First-principles data

1. Sc6Ti2O13 in Amm2: DFT-r2SCAN E_form -3.71 eV/atom
2. AgIn2 in Cmce, orthorhombic, non-spin-polarized: DFT-r2SCAN E_form -0.06 eV/atom
3. Cd2V2O7 in C2/m, monoclinic: SCAN E_form -2.19 eV/atom
4. LiPd2Be15 in R-3m, rhombohedral: DFT-r2SCAN E_form -0.18 eV/atom
5. FeNiPtCu in Pmmm: DFT-r2SCAN E_form -0.17 eV/atom
6. phenakite-type Be2GeO4: DFT-r2SCAN E_form -2.49 eV/atom
7. MgScTi6N8 in Fm-3m, cubic: DFT-r2SCAN E_form -1.86 eV/atom
8. Fe5CoB2 in Pmmm, orthorhombic: DFT-r2SCAN E_form -0.21 eV/atom
9. andalusite-type Al2GeO5: DFT-HSE06 E_form -2.62 eV/atom
10. TlV3O8 in P2_1/m, monoclinic: DFT-r2SCAN E_form -2.33 eV/atom
11. ordered Hf0.5Zr0.5O2 in P4/nbm, tetragonal: DFT-r2SCAN E_form -3.73 eV/atom
12. ScSnSbO6 in P4_2nm, tetragonal: DFT-r2SCAN E_form -2.33 eV/atom
13. NaTlO2 in I-42d, tetragonal: r2SCAN+rVV10 E_form -1.12 eV/atom
14. MgInAsSe in R3m: DFT-HSE06 E_form -0.82 eV/atom
15. SrCdSn2O6 in P-1, triclinic: DFT-HSE06 E_form -1.83 eV/atom
16. ScAsS in P4/nmm, tetragonal: DFT-r2SCAN E_form -1.51 eV/atom
17. Cs4Mg7Ge6Sb10 in R3c, rhombohedral: r2SCAN+rVV10 E_form -0.34 eV/atom
18. AgCu2VSe4 in P-42m: DFT-r2SCAN E_form -0.53 eV/atom
19. AcMgAl3 in I-4m2, tetragonal: DFT-r2SCAN E_form -0.33 eV/atom
20. RaCdSiS4 in Ama2: r2SCAN+rVV10 E_form -1.33 eV/atom
21. Ni5CoS4 in C2, monoclinic: DFT-PBEsol E_form -0.45 eV/atom
22. TiTeCl3F5 in Cm: r2SCAN+D3 E_form -2.35 eV/atom
23. Li2YCu2Te4 in P-3m1: optB86b-vdW E_form -0.76 eV/atom
24. GaSiPN4 in Cc: DFT-r2SCAN E_form -0.82 eV/atom